Simulation summary

Q: What does r2SCAN give for Ca3Al2Ge2 (Immm)?
A: The enthalpy of formation is -0.61 eV atom⁻¹.

Q: What does r²SCAN+rVV10 give for YBiSe$_{2}$ (yttrium bismuth selenide) (R$\bar{3}$m)?
A: The enthalpy of formation is -1.29 eV atom⁻¹.

Measurements on Ba2SiO4 (Pnma) find a formation enthalpy of -3.375 eV/atom.
Task: estimate the r²SCAN0 result for Ba$_{2}$SiO$_{4}$ (P2$_{1}$3).
Answer: enthalpy of formation -3.20 eV atom⁻¹

Task: estimate the vdW-DF3-opt2 result for SbTe$_{3}$ (R$\bar{3}$m).
Answer: enthalpy of formation -0.05 eV atom⁻¹

Task: estimate the r²SCAN+rVV10 result for Dy2MgTiO6 (P21/c).
Answer: enthalpy of formation -3.69 eV atom⁻¹

Task: estimate the PBEsol result for LuScSe$_{2}$ (lutetium scandium selenide) (P4/mmm).
Answer: enthalpy of formation -1.65 eV atom⁻¹

Q: What does rev-vdW-DF2 give for PdP$_{2}$ (palladium phosphide) (Cmce)?
A: The enthalpy of formation is -0.23 eV atom⁻¹.

Task: estimate the HSE06 result for LaZnO$_{2}$F (Pnma).
Answer: enthalpy of formation -2.83 eV atom⁻¹

Q: What does r2SCAN give for Zr3BeB5 (Amm2)?
A: The enthalpy of formation is -0.93 eV atom⁻¹.

Q: What does r2SCAN give for intermetallic TiV$_{2}$ (P6/mmm)?
A: The enthalpy of formation is 0.14 eV atom⁻¹.

Q: What does r²SCAN+rVV10 give for TeSe$_{2}$ (R$\bar{3}$m)?
A: The enthalpy of formation is 0.01 eV atom⁻¹.

Task: estimate the r2SCAN result for Si$_{3}$As$_{4}$O$_{12}$ (C2).
Answer: enthalpy of formation -2.06 eV atom⁻¹